Calculated properties

According to PBE0-D3(BJ)/SMD//B3LYP-D4, aqueous HF attack breaking the Si-O bond of Si(C6H5)(OH)2-OSiH3 (cluster model of a low-k dielectric film or a silane monolayer) (explicit solvation by 3 further H2O, 1 mol dm⁻³ etchant, by an associative mechanism) (remark: this method missed its lab check; in ωB97M-V/SMD it lies below a neighboring minimum, so is no barrier from that side) has a ΔG‡(TS2, H transfer) measured from the separated reactants at 25 °C of 40.2 kJ/mol.
At the RPBE on rescaled PBEsol geometries level, the (5 5 -1) facet of rhodium (space group Fm-3m, cubic) (vicinal to (110), no surface reconstruction) (remark: not checked against measurements) shows a γ_surf of 2.12 J/m^2.
According to optB88-vdW//rev-vdW-DF2, the reaction Mo(N(CH3)2)4(NH3)* → Mo(N(CH3)2)4* + NH3* on Mo/N-terminated β-Mo2N(001) (remark: this method puts whole depositions too far uphill; the program warned about an electronic state) has a ΔE of reaction with adsorbates at infinite separation of -0.95 eV.
According to r2SCAN+rVV10, the band of the Si-O stretch of OH bonded to Hf and Si (one mode per cell) at the reacting site before the step O-Hf(OMe)3* + H2S → O-Hf(OMe)2(SH)* + MeOH (earlier: Hf(OMe)4 monomer binds at O-H and loses OMe as MeOH) on α-cristobalite SiO2(101) with 4.9 single silanols per nm² (1.6 nm² cell) (remark: not checked against measurements) has an infrared band strength per cell for out-of-plane polarisation of 59 km/mol.
According to r2SCAN+rVV10, the reaction Si-O + CH3OH → Si-OCH3 + H-O of one molecule with one Si-O bond in a-Si2N2O (site selected as typical, Si–O distance 1.64 Å, first shell of 1 O and 3 N for the attacked Si and 2 Si for the leaving O, Si–O–Si = 114°) (remark: this method missed its lab check on reaction energies; a learned potential made the glass; other bonds change too; the attacked bond doesn't fully break) has a net reaction energy E_rxn (reference: molecule in vacuum and empty glass matrix, negative values favorable) of 2.55 eV.
At the dielectric-dependent r2SCAN hybrid on r2SCAN geometries level, Cl on C's site at the Si core of the basal 90° Shockley partial in SiC (space group P63mc) (4H polytype, Burgers vector 1/3⟨1-100⟩, line along ⟨11-20⟩, glide plane (0001), core structure: glide set, with the double-period reconstruction, one defect per 12.3 Å of line) (remark: the same calculation in r2SCAN missed its lab check in Si) shows a binding energy to the dislocation in charge state +3 (positive = attractive) of 1.54 eV.
According to PBE0-D3(BJ)/SMD//B3LYP-D4 with no outer waters, Br⁻ coordination to aqueous [Pt(H2O)4]²⁺ forming [PtBr(H2O)3]⁺ and releasing H2O (remark: the same calculation in ωB97M-V/SMD missed its lab check; the method's mean absolute error on like measurements is 10.0 log units) has a log10 of the stability constant at 25 °C of 17.2.
According to HSE06 on r2SCAN+rVV10 geometries, rs-GaN with 4.17 cation% Sr and 4.17 cation% Zr (zero stress, one Ga44Sr2Zr2N48 special quasirandom structure (SQS)) (remark: this method missed its lab check) has a computed electronic band gap (counting any defect levels) of 1.81 eV.
According to r2SCAN-D4/SMD//B3LYP-D4, the aqueous cleavage of the Mo-O bond of MoO2(OH)-OMoO2OH (a cluster model of MoO3) by HBr (3 further explicit waters, etchant at 1 mol/L, its parts already together, a path on which the metal first binds the new group) (remark: this method missed its lab check; the vibrations don't confirm a saddle; includes the metal's uptake of water; the metal may hold too few waters; forms with a further bridge, which can be much lower, were left out) has a ΔG‡(TS2) with respect to the separated reactants for Mo–O bond scission at 25 °C of 42.2 kJ/mol.
According to G0W0@ωB97X-D3(BJ)//ωB97X-D3(BJ), gaseous CoCl (name: cobalt monochloride) (remark: not checked against measurements) has an electron binding energy of occupied level 1, numbered downward from the highest with degenerate levels taken together of 8.1 eV, an electron binding energy of occupied level 2, numbered downward from the highest with degenerate levels taken together of 8.9 eV, an electron binding energy of occupied level 3, numbered downward from the highest with degenerate levels taken together of 9.7 eV, an electron binding energy of occupied level 4, numbered downward from the highest with degenerate levels taken together of 10.0 eV, an electron binding energy of occupied level 5, numbered downward from the highest with degenerate levels taken together of 10.8 eV and an electron binding energy of occupied level 6, numbered downward from the highest with degenerate levels taken together of 10.8 eV.
At the ωB97M-V/SMD//B3LYP-D4 level, the second transition state in the aqueous cleavage of the Si-Ge bond of Si(GeH3)(OH)2-GeH3 (a cluster model of SiGe) by OH⁻ (4 further explicit waters, etchant at 1 mol/L, associative path; at this point: Si-Ge breaks) shows a Wiberg bond order (WBO) of the silicon–germanium bond to the leaving group of 0.46, an IAO atomic charge at the Si centre of 1.39 e and an intrinsic atomic orbital (IAO) charge of the departing germanium of -0.20 e.
At the DFT-r2SCAN level, Hf on Y's site in cubic Y2O3 (space group Ia-3) (on the Y site with 6 O neighbours at a mean 2.28 Å, net spin 1 μB at charge 0 and 0 μB at charge -1, in a metastable form at charge -1) (remark: one charge would lose its carrier to a band) shows an offset ΔQ of the potential energy curve minima for charge states 0 and -1 of 1.92 amu^½ Å and a maximum atomic displacement between charge states 0 and -1 of 0.10 Å.
At the HSE06 on r2SCAN geometries level, an In atom (bonded to 4 O; to 5 O without the defect; 3.18 Å from the defect) at interstitial H (charge -1; as a hydroxyl; nearest metals Zn at 2.4 Å, In at 2.5 Å, Zn at 2.6 Å, In at 2.8 Å and In at 3.1 Å) in amorphous In-Zn-O with In:Zn = 2:1 (remark: such values missed their lab check, which had only other elements; a learned potential made the glass; metals trap two of the electrons, and in HSE06 such forms are almost never as stable as charge +1; includes a lasting rearrangement of the glass) shows a ¹¹⁵In NMR quadrupolar coupling parameter C_Q of -202 MHz.
According to r2SCAN on r2SCAN+rVV10 geometries, a Si atom (in a molecule with no bond to the surface; bonded to O and 3 C) of intact adsorbed SiMe3(OEt) on (2×1)-reconstructed Si(100) surface with one Si–OH and one Si–H per dimer, all Si–OH on the same side of the row (coverage 0.85 × 10¹⁴ cm⁻²) (remark: the surface is metastable, as it has a lower form) has a ground-state Bader charge of Si of 2.88 e, a Bader charge on core-ionised Si, counting the hole's positive charge of 2.14 e and an adsorbate Bader electron gain in the core-hole state (overstates charge transfer) of 0.06.
At the LC-ωPBE-D3(BJ)/SMD//B3LYP-D4 level, the oxidation of the Si–Ge bond in the SiGe cluster model SiH(GeH3)(OH)-GeH3 by ClO⁻ in water (+3 explicit H2O, 1 M etchant, 1-step oxidation) (remark: this method missed its lab check; the change with temperature is unreliable; only the oxidant's O transfer was searched, and its Cl transfer may be much faster; ωB97M-V's barriers for Ge and SiGe are far above those from measured etch rates) shows a per-bond log10 TST rate (rate in s⁻¹) for 1 M etchant at T = 80 °C of 4.2.
According to PBE0-D3(BJ)//ωB97X-D3(BJ), the gas-phase dissociation Pt(CO)2(NMe3) → Pt(CO)2 + NMe3 (remark: not checked against measurements) has a bond dissociation energy at 0 K of 0.65 eV.
According to RPBE on r2SCAN geometries, lanthanum replacing silicon in niobium disilicide (space group P6222, hexagonal) (remark: not checked against measurements) has a dissolution energy of La with elemental bulk La and Si as reference states of 4.29 eV.
According to r2SCAN on r2SCAN+rVV10 geometries, a Ti atom (in C4H12N2Ti; bonded to 2 N, and to 2 Mo of the surface) of the adsorbed product of the step Ti(NMe2)3* → Ti(NMe2)2* + NMe2* (earlier: Ti(NMe2)4 dissociates at its bond to NMe2) on bare Mo(110) slab (coverage 0.89 × 10¹⁴ cm⁻²) (remark: the product may have lower forms) has a ground-state Bader charge of Ti of 1.42 e, a Bader charge on core-ionised Ti, counting the hole's positive charge of 1.03 e, a local spin magnetic moment on Ti in the ground state of 0.00 Bohr magnetons, a Ti local magnetic moment (spin part, with core hole) of 1.98 Bohr magnetons and an adsorbate Bader electron gain in the core-hole state (overstates charge transfer) of 1.28.
According to r2SCAN+rVV10//rev-vdW-DF2, the reaction H2O* → OH* + H* on Ru(0001) precovered with 2.5 acac per nm² (1.59 nm² cell, acac: acetylacetonate) (remark: the same calculation in rev-vdW-DF2 missed its lab check on clean surfaces' barriers; any barrier to entering the layer is left out) has an energy of the activated complex relative to the reactant in the gas phase of 0.01 eV.
At the DFT-r2SCAN level, a Zn atom (bonded to 4 O; 2.71 Å from the defect) at interstitial H (charge +1; as a hydroxyl; nearest metals Zn at 2.4 Å, In at 2.5 Å, Zn at 2.5 Å, Ga at 2.6 Å and Zn at 2.7 Å) in amorphous In-Ga-Zn-O (In:Ga:Zn = 3:2:1) (remark: such values missed their lab check; a learned potential made the glass) shows a ⁶⁷Zn quadrupole coupling C_Q (eQV_zz/h) of 19.4 MHz and a quadrupolar asymmetry of 0.57.
According to DFT-r2SCAN, nitrogen-doped SiGe (F-43m) with a dopant concentration of 2.2×10²⁰ atoms/cm³ (0.926% of the germanium replaced) (ordered alloy phase, neutral dopant superlattice, r2SCAN cell parameters of the undoped host, 3m symmetry at the dopant, SOC excluded) (remark: not checked against measurements; other states lie between the host-like edges) has a computed shift in bandgap energy from the undoped to the doped crystal (host-like band edges) of 0.002 eV.
At the ωB97M-V/SMD//B3LYP-D4 level, the third transition state for Si–N bond cleavage by aqueous H2PO4⁻ in the silicon nitride cluster model Si(NHSiH3)2(NH2)-NH2 (3 further explicit waters, etchant at 1 mol/L, associative path; at this point: Si-N breaks) shows a Wiberg bond order (WBO) of the silicon–nitrogen bond to the leaving group of 0.14, an IAO atomic charge at the Si centre of 1.79 e and an intrinsic atomic orbital (IAO) charge of the departing nitrogen of -0.82 e.
At the B2GP-PLYP-D3(BJ)//ωB97X-D3(BJ) level, gaseous Hf(GeH3)(NMe2)3 (name: tris(dimethylamido)(germyl)hafnium) (remark: not checked against measurements) shows a vertical IE of 8.22 eV and an adiabatic ionization energy of 7.44 eV.
According to rev-vdW-DF2, the reaction Ni(EtCp)* → Ni(cyclo[C(CHCH3)CHCHCHCH])* + H* on Ni/Si-terminated NiSi(010) (axes b < a < c) (remark: this method missed its lab check; the barrier may be too low, as DFT didn't follow the whole path) has an E_a from the adsorbed reactant of 0.69 eV.
At the rev-vdW-DF2 level, SiCl4/TaSi2(10-12) (Si termination, CH3 precoverage 6.5 nm⁻²) (1.53 nm² surface supercell) (remark: the surface itself rearranges) shows a net Bader charge of the adsorbate of -0.01 e, a change in surface work function after adsorption of -0.03 eV and an upper end of the adsorbate's harmonic vibrational spectrum of 596 cm⁻¹.
At the DFT-r2SCAN level, an O atom (bonded to 3 Ga; 3.95 Å from the defect) at interstitial H (charge +1; as a hydroxyl; nearest metals Ga at 2.4 Å, In at 2.6 Å, In at 2.7 Å, In at 3.0 Å and Ga at 3.1 Å) in amorphous In-Ga-O with In:Ga = 1:2 (remark: not checked against measurements; a learned potential made the glass; without the cell's charged background, about 0.2 eV higher per unit of positive charge; with the core hole its sign may differ) shows an initial-state ΔBE(O 1s) vs. the O mean in the defect-free film of 0.48 eV and an O 1s BE shift (initial state only, same atom, defective minus pristine) of 0.08 eV.
According to r2SCAN+rVV10, Co_4 on β-Si3N4(10-10) (4.5 NH2 nm⁻² and 4.5 NH nm⁻²) (lowest total energy among the structures sampled, no cluster-surface reaction) (remark: this method missed its lab check; an atom lies within the surface; the reference is hcp Co, though this method puts fcc lower) has an E_form per atom (vs. bulk metal) of 2.24 eV.
According to detailed balance with unit sticking on r2SCAN+rVV10//rev-vdW-DF2, C2H4 adsorbed on the Al-terminated Ni2Al3(10-11) surface (remark: the same calculation in rev-vdW-DF2 missed its lab check on binding energies) has a log10(k_des/s⁻¹) at 200 °C of -1.8, a log10(k_des/s⁻¹) at 300 °C of 1.4 and a log10(k_des/s⁻¹) at 400 °C of 3.6.
According to DFT-HSE06, a vacancy of N in BN (space group F-43m) (net spin 1 μB at charge 0 and 0 μB at charge -1) (remark: such barriers missed their lab check, and real ones can be far lower) has a classical barrier for electron capture at charge state 0 (configuration-coordinate diagram) of 0.02 eV, an electron capture barrier from Marcus theory (initial charge state 0) of 0.03 eV, a ΔE_b for hole capture, q = -1 (classical, from potential energy curves along the configuration coordinate) of 2.20 eV and a Marcus barrier for hole capture in charge state -1 of 1.66 eV.
At the LAK on r2SCAN geometries level, an O atom (bonded to 1 Ga and 2 Zn; 3.78 Å from the defect) at interstitial H (charge -1; as a hydroxyl; nearest metals Ga at 2.5 Å, Zn at 2.6 Å, Ga at 2.7 Å, Zn at 2.7 Å and Zn at 2.7 Å) in amorphous Ga-Zn-O with Ga:Zn = 1:2 (remark: such values missed their lab check; a learned potential made the glass; metals trap two of the electrons, and in HSE06 such forms are almost never as stable as charge +1) shows a ¹⁷O NMR quadrupolar coupling parameter C_Q of 4.45 MHz.
At the RPBE at r2SCAN's lattice level, Mn on Ga's site next to Si on Ga's site in wurtzite GaN (space group P63mc) (charge 0, Cs symmetry, local vibrational mode: the 3rd highest of 8, mainly a stretch of N-Si) (remark: may lie within the host's longitudinal optical band) shows a harm. freq. of 762 cm⁻¹.
At the DFT-r2SCAN level, interstitial H in non-crystalline In-Al oxide of metal ratio In:Al = 2:1 (charge state q = +1, hydroxyl with r(O–In) = 2.15, 2.22, 2.64 Å and r(H···O) = 1.91 Å to the next O) (remark: a learned potential made the glass; this method's wavenumbers just missed their lab check) shows a calculated harmonic O-H stretch frequency of 3476 cm⁻¹, an O–H distance of 0.978 Å and a Bader atomic charge of H of 0.59 e.